At the DFT-PBEsol level, Cu2GaScO4 [P-3m1] shows an atomic volume of 12 Å³/atom. At the PET-OMat-S+D3(BJ) (machine-learned potential) level, antimonyl iodide (SbOI) [P4/nmm] shows an atomic volume of 22 Å³/atom.